monoclinic Ac1 Ba2 Na1 Te4 in P2/m; r2SCAN+rVV10; average Bader volume of Na 11.0 Å3; average Bader volume of Ba 29.3 Å3; average Bader volume of Ac 27.9 Å3; average Bader volume of Te 55.2 Å3
monoclinic Ba1 S4 Sb2 in P2$_{1}$/c; r2SCAN+rVV10; average Bader volume of Ba 26.5 Å3; average Bader volume of Sb 22.4 Å3; average Bader volume of S 28.6 Å3